crystal  symmetry  method  remark  mixing energy relative to MgGaN and MgGaP in the P4/nmm structure [meV per atom]
tetragonal Ga4 Mg4 N3 P1  I4mm, no. 107  BEEF-vdW  doubtful: the cell and its end members may not have kept one structure  90.58